Simulation summary

formula; space group; functional; atomic volume [Å^3/atom]
HgPb4S3Se2; I4mm, No. 107; MACE-MPA-0 (machine-learned potential); 27.6